SevenNet-l3i5 (machine-learned potential) gives AgB [#139] (remark: without LO-TO splitting) a highest-frequency Γ mode without LO–TO splitting of 1057 cm⁻¹.

WC gives Hg$_{2}$Mg$_{4}$SeTe$_{5}$ [#156] (+0.8% [11$\bar{2}$0] uniaxial strain) a calculated direct band gap of 0.196 eV.

optPBE-vdW gives BaGeF$_{6}$ [#148] a C13 of 12.96 GPa, a C33 of 45.55 GPa, a C44 of 17.19 GPa, a Poisson's ratio ν$_{H}$ in the Hill approximation of 0.331, an isotropic aggregate V$_{P}$ of 2.906 km/s and a polycrystalline shear wave velocity of 1.460 km/s.

r2SCAN predicts that Hf$_{3}$C$_{2}$N [#164] has a ρ$_{ph}$(300 K) in the ab plane of 8.772 μΩ cm, a phonon resistivity ρ$_{ph}$ parallel to c at T = 300 K of 15.35 μΩ cm, an e-ph coupling constant of 0.286 and an electron mean free path at 300 K of 16.34 nm.

PET-OMat-S (machine-learned potential) gives Sn$_{2}$SiC [#156] (-1% [0001] uniaxial strain) (remark: without LO-TO splitting) a highest-frequency Γ mode without LO–TO splitting of 507 cm⁻¹.

PBEsol gives Ba$_{2}$AgSbO$_{6}$ [#87] a C33 of 120.8 GPa, a C44 of 21.53 GPa, a Poisson's ratio ν$_{H}$ in the Hill approximation of 0.344, an isotropic aggregate V$_{P}$ of 4.842 km/s, a polycrystalline shear wave velocity of 2.361 km/s and a Debye temperature from elastic wave velocities of 324.6 K.

PBEsol+SOC predicts that EuCa$_{2}$Zn$_{2}$ [#65] has a magnetic moment of 1.5 Bohr magnetons per atom.

r2SCAN predicts that VRhZn [#129] (remark: without LO-TO splitting) has a highest-frequency Γ mode without LO–TO splitting of 339 cm⁻¹.

LDA predicts that ordered Ga$_{0.5}$Al$_{0.5}$P$_{0.75}$Sb$_{0.25}$ [#160] has a compression modulus of 76 GPa.

HISS gives MnCo$_{3}$Ga$_{4}$ [#123] (+1% [001] uniaxial strain) a calculated VBM–CBM gap of 0.0 eV.

r2SCAN gives MgB$_{2}$GeO$_{6}$ [#148] an electron effective mass m* of 1.05 mₑ.

r2SCAN predicts that Mg$_{3}$Y$_{6}$Cu$_{2}$Ni [#65] has a DOS within ~0.4 eV of E$_{F}$ of 0.703 states/eV per atom, a Γ-point frequency of the computational cell's topmost phonon branch of 222.3 cm⁻¹ and an enthalpy of mixing ΔH$_{mix}$ from the P4/mmm end members MgY$_{2}$Cu and MgY$_{2}$Ni of -4.131 meV atom⁻¹.

r2SCAN+SOC predicts that Zr$_{6}$Nb [#148] has a mean atomic volume of 22 Å³ per atom.

LDA predicts that Au$_{3}$N [#221] (remark: doubtful: the gap is so narrow that the bands may be inverted) has an electron effective mass m* of 0.35 mₑ.

HSEsol gives SrPdCl$_{4}$ [#140] a hole effective mass m$_{h}$* harmonically averaged over directions of 1.859 mₑ, a polycrystalline shear modulus in the Voigt-Reuss-Hill approximation of 15.62 GPa, a Young's modulus (Voigt–Reuss–Hill average) of 41.58 GPa, a C11 of 54.77 GPa, a C12 of 32.53 GPa and a C13 of 30.93 GPa.

evGW0@r2SCAN predicts that Sn2Pb2S2TeSe [Pm] (+2.4% uniaxial strain along [100]) has a calculated VBM–CBM gap of 1.0 eV.